F/Si(100)-(2×1) with F-Si-Si-F dimers, etch step (*Si)CF3 → *SiF + CF2(g) (CF2 leaving; once the site has reacted with 2 F2; C in place of the reacting Si atom), 1.18 nm² surface cell by r2SCAN+rVV10 (remark: not checked against measurements; may include the relief of strain in an etched pit; other bonds change too) => reaction energy (to the adsorbed products, before desorption) 0.99 eV
amorphous HfO2 with 6.7 OH per nm², reaction O-[C6H11]* + Hf(NMe2)4 → O-Hf(NMe2)3* + [C6H11]NMe2 (Hf(NMe2)4 = tetrakis(dimethylamido)hafnium) at a full inhibitor layer of 3-hexyne (bound by hexyne + H* → C6H11*; 2.5 per nm²), 1.19 nm² cell by HSE06-D3(BJ)//r2SCAN+rVV10 (remark: not checked against measurements; one patch of a glass that a learned potential made; the separated products may be too high) => ΔE_rxn (separated reactants → separated products) -0.50 eV
β-Si3N4(0001) with 6.0 × 10¹⁴ cm⁻² OH and 6.0 × 10¹⁴ cm⁻² NH, reaction O-H* + Hf(MeCp)2Me(OMe) → O-Hf(MeCp)2Me* + MeOH (Hf(MeCp)2Me(OMe) = methoxo(methyl)bis(methylcyclopentadienyl)hafnium), 1.50 nm² supercell by ωB97M-V//r2SCAN+rVV10 (remark: not checked against measurements; the slab has a lower form) => final-state energy with products adsorbed, relative to reactants at infinite separation -0.81 eV, ΔE_rxn (separated reactants → separated products) -0.63 eV, annealed-surface reaction energy, separated reactants to separated products -0.76 eV, desorption energy E_des of the gas-phase product 0.18 eV
ring-opening reaction of cyclo[CCHCHCHCH]* to adsorbed CHCHCHCHC over Co(0001) by rev-vdW-DF2 (remark: not checked against measurements) => reaction energy E_rxn, non-interacting separate adsorbates -0.53 eV
bare Ru(0001), reaction Ru(tmm)(CO)3 → Ru(tmm)(CO)3* (between the inhibitors; Ru(tmm)(CO)3 = tricarbonyl(trimethylenemethane)ruthenium) at a full inhibitor layer of 1,2,4-triazole (bound by triazole → C2H3N3*; 3.8 per nm²), less one molecule per cell,, 1.57 nm² cell by optB88-vdW//r2SCAN+rVV10 (remark: not checked against measurements; the inhibitors move aside, over an unknown barrier) => final-state energy with products adsorbed, relative to reactants at infinite separation -2.07 eV
amorphous SiO2 surface with an OH density of 4.1 nm⁻², reaction O-H* + MoCl5 → O-MoCl4* + HCl at a full inhibitor layer of tris(dimethylamino)(methyl)silane (bound by SiMe(NMe2)3 + H* → SiC5H15N2* + C2H7N; 1.4 per nm²), 1.45 nm² supercell by rev-vdW-DF2//r2SCAN+rVV10 (remark: not checked against measurements; one patch of a glass that a learned potential made; the slab has a lower form) => ΔE_rxn (separated reactants → separated products) -0.07 eV
surface reaction CHOH_ads → CH_ads + OH_ads at the Co/Si-terminated (100) surface of CoSi by RPBE//rev-vdW-DF2 (remark: not checked against measurements) => reaction energy E_rxn, non-interacting separate adsorbates -0.91 eV
4H-SiC(0001) surface with each outermost Si atom capped by a single H, reaction Si-H* + aniline → Si-NHPh* + H2, 0.98 nm² supercell by optB88-vdW//r2SCAN+rVV10 (remark: not checked against measurements; on the hexagonally stacked one of this polytype's two terraces) => final-state energy with products adsorbed, relative to reactants at infinite separation -0.47 eV, ΔE_rxn (separated reactants → separated products) -0.39 eV, desorption energy E_des of the gas-phase product 0.08 eV
bare W(110), reaction Mo(cht)(CO)3 → Mo(cht)(CO)2* + CO* (Mo(cht)(CO)3 = tricarbonyl(cycloheptatriene)molybdenum) at a full inhibitor layer of acetic acid (bound by AcOH → C2H3O2* + ½ H2; 7.4 per nm²), less one molecule per cell,, 1.48 nm² cell by r2SCAN+rVV10 (remark: not checked against measurements) => final-state energy with products adsorbed, relative to reactants at infinite separation -0.70 eV
bare TiN(100), reaction Hacac → C5H7O2* + H* (by C-H scission, with the H going to the surface's N; Hacac = acetylacetone (enol)), 1.16 nm² cell by optB88-vdW//r2SCAN+rVV10 (remark: not checked against measurements) => final-state energy with products adsorbed, relative to reactants at infinite separation -1.06 eV
reaction Mo((CH3)3CNH)(NH2)* + H* → Mo(NH2)* + (CH3)3CNH2* on Mo/N-terminated β-Mo2N(001) by optB88-vdW//rev-vdW-DF2 (remark: this method puts whole depositions too far uphill; the program warned about an electronic state) => reaction energy E_rxn, non-interacting separate adsorbates 1.11 eV
reaction cyclo[CCHCHCHCH]* → cyclo[CCCHCHCH]* + H* on Al-terminated γ-TiAl(110) by RPBE//rev-vdW-DF2 (remark: not checked against measurements) => reaction energy E_rxn, non-interacting separate adsorbates -0.97 eV
amorphous Al2O3 surface with an OH density of 7.2 nm⁻², reaction Ru(cymene)(chd) → Ru(cymene)* + chd (Ru(cymene)(chd) = (1,3-cyclohexadiene)(p-cymene)ruthenium), 1.11 nm² supercell by ωB97M-V//r2SCAN+rVV10 (remark: not checked against measurements; one patch of a glass that a learned potential made; other bonds change too; the slab has a lower form) => ΔE_rxn (separated reactants → separated products) 2.46 eV
dissociation of adsorbed PF into adsorbed F and P on Al-terminated RuAl(100) by RPBE//rev-vdW-DF2 (remark: not checked against measurements) => reaction energy E_rxn, non-interacting separate adsorbates -2.12 eV
reaction HfBr* → Hf* + Br* on Si-terminated HfSi(210) (axes b < c < a) by rev-vdW-DF2 (remark: this method puts whole depositions too far uphill) => reaction energy E_rxn, non-interacting separate adsorbates 0.97 eV
the reaction HI* + O* → OH* + I* on Mo(321) by rev-vdW-DF2 (remark: not checked against measurements) => reaction energy E_rxn, non-interacting separate adsorbates -1.69 eV